{"compound": "amorphous SiO2 with a surface OH density of 4.1 nm⁻²", "system": "band of the bend of OH bonded to Si (mixed with the motion of the slab's own bonds; the lower in wavenumber of 2 such; one mode per cell) at the reacting site before the step O-H* + SiHCl3 → O-SiHCl2* + HCl, A_cell = 1.5 nm²", "method": "GGA-PBEsol", "remark": "not checked against measurements; one small patch, and a learned potential made the glass; less sure, as it couples to atoms that were held; rough, from few k-points", "infrared band strength per cell, summed over the two in-plane axes [km/mol]": 380}